Calculated properties

* single O vacancy in the near-interface region of an amorphous SiO2/(-201)-oriented β-Ga2O3 structure, 0.9 Å into the β-Ga2O3 from interface 2, at a site bonded to 3 Ga: DFT-HSE06 (remark: one site in one model; a metastable level; not converged with the cell's size; this method missed its lab check; includes rebonding) vertical level above valence band of β-Ga2O3 (charge +1 to +2) 0.68 eV, reorganisation energy released in charge state +2 after vertical charge transition from +1 2.23 eV, mass-weighted distortion ΔQ (+2/+1) 14.5 amu^½ Å